{"formula": "rock-salt AgBr", "sg": "Fm-3m", "xc": "r²SCAN", "gravimetric heat capacity at constant volume (298 K) [J/g·K]": 0.262}
{"formula": "ScAlTeO₆", "sg": "P3̄1c", "xc": "r²SCAN", "gravimetric heat capacity at constant volume (298 K) [J/g·K]": 0.525}
{"formula": "Sr2ScAlS5", "sg": "Cmc21", "xc": "r²SCAN", "gravimetric heat capacity at constant volume (298 K) [J/g·K]": 0.497}
{"formula": "K2Mn(SO4)2·2H2O", "sg": "P-1", "xc": "r2SCAN+U", "gravimetric heat capacity at constant volume (298 K) [J/g·K]": 0.803}
{"formula": "BaSr₂As₂", "sg": "P3̄m1", "xc": "r2SCAN+rVV10", "gravimetric heat capacity at constant volume (298 K) [J/g·K]": 0.263}
{"formula": "scheelite-type strontium molybdate(VI)", "sg": "I4₁/a", "xc": "r²SCAN", "gravimetric heat capacity at constant volume (298 K) [J/g·K]": 0.460}
{"formula": "octalithium plumbate", "sg": "R3̄", "xc": "r²SCAN", "gravimetric heat capacity at constant volume (298 K) [J/g·K]": 0.771}
{"formula": "Ca4MgSe5", "sg": "R-3m", "xc": "r2SCAN+rVV10", "gravimetric heat capacity at constant volume (298 K) [J/g·K]": 0.408}
{"formula": "TlCl₂", "sg": "I4₁/a", "xc": "r2SCAN+rVV10", "gravimetric heat capacity at constant volume (298 K) [J/g·K]": 0.261}
{"formula": "BaMg2Ga2N4", "sg": "Cm", "xc": "r²SCAN", "gravimetric heat capacity at constant volume (298 K) [J/g·K]": 0.454}
{"formula": "CuInAl4S8", "sg": "R3m", "xc": "r²SCAN", "gravimetric heat capacity at constant volume (298 K) [J/g·K]": 0.561}
{"formula": "Mn₂VF₆", "sg": "P4₂/mnm", "xc": "r2SCAN+U", "gravimetric heat capacity at constant volume (298 K) [J/g·K]": 0.707}
{"formula": "BaSr₅O₆", "sg": "C2/m", "xc": "r²SCAN", "gravimetric heat capacity at constant volume (298 K) [J/g·K]": 0.404}
{"formula": "zirconium molybdenum phosphate", "sg": "Pbcn", "xc": "r²SCAN", "gravimetric heat capacity at constant volume (298 K) [J/g·K]": 0.542}
{"formula": "C₂H₅N₃OS", "sg": "P2₁/c", "xc": "r2SCAN+rVV10", "gravimetric heat capacity at constant volume (298 K) [J/g·K]": 1.07}
{"formula": "Fe2GeS4", "sg": "Pnma", "xc": "r²SCAN", "gravimetric heat capacity at constant volume (298 K) [J/g·K]": 0.506}
{"formula": "Zn3Te2Se", "sg": "Cc", "xc": "r2SCAN+rVV10", "gravimetric heat capacity at constant volume (298 K) [J/g·K]": 0.270}
{"formula": "NiP2O7", "sg": "P21", "xc": "r2SCAN+U", "gravimetric heat capacity at constant volume (298 K) [J/g·K]": 0.660}
{"formula": "CuZnPtO₄", "sg": "Imma", "xc": "r²SCAN", "gravimetric heat capacity at constant volume (298 K) [J/g·K]": 0.341}
{"formula": "BaZnGeSe₄", "sg": "Ama2", "xc": "r2SCAN+rVV10", "gravimetric heat capacity at constant volume (298 K) [J/g·K]": 0.281}
{"formula": "Ba₅SnTe₆", "sg": "C2/m", "xc": "r2SCAN+rVV10", "gravimetric heat capacity at constant volume (298 K) [J/g·K]": 0.188}
{"formula": "Cd₂ZnS₃", "sg": "Imm2", "xc": "r²SCAN", "gravimetric heat capacity at constant volume (298 K) [J/g·K]": 0.357}
{"formula": "grattarolaite (Fe₃O₃(PO₄))", "sg": "R3m", "xc": "r2SCAN+U", "gravimetric heat capacity at constant volume (298 K) [J/g·K]": 0.618}
{"formula": "LaNbO4", "sg": "P2/c", "xc": "r²SCAN", "gravimetric heat capacity at constant volume (298 K) [J/g·K]": 0.394}
{"formula": "In₂AsP", "sg": "I4̄2d", "xc": "r2SCAN+rVV10", "gravimetric heat capacity at constant volume (298 K) [J/g·K]": 0.275}
{"formula": "Cs₃Ac₃ThSe₈", "sg": "R3̄m", "xc": "r2SCAN+rVV10", "gravimetric heat capacity at constant volume (298 K) [J/g·K]": 0.188}
{"formula": "Ba₃AlAs₃", "sg": "Cmce", "xc": "r2SCAN+rVV10", "gravimetric heat capacity at constant volume (298 K) [J/g·K]": 0.252}
{"formula": "YRhO₃", "sg": "Pnma", "xc": "r²SCAN", "gravimetric heat capacity at constant volume (298 K) [J/g·K]": 0.401}
{"formula": "Zn2SiO4", "sg": "R-3", "xc": "r²SCAN", "gravimetric heat capacity at constant volume (298 K) [J/g·K]": 0.549}
{"formula": "beryllium diphosphide", "sg": "P4₁2₁2", "xc": "r²SCAN", "gravimetric heat capacity at constant volume (298 K) [J/g·K]": 0.774}
{"formula": "Ca₂MgP₂", "sg": "Cmc2₁", "xc": "r²SCAN", "gravimetric heat capacity at constant volume (298 K) [J/g·K]": 0.680}
{"formula": "groatite (NaCaMn₂(HPO₄)₂(PO₄))", "xc": "r2SCAN+U", "gravimetric heat capacity at constant volume (298 K) [J/g·K]": 0.721}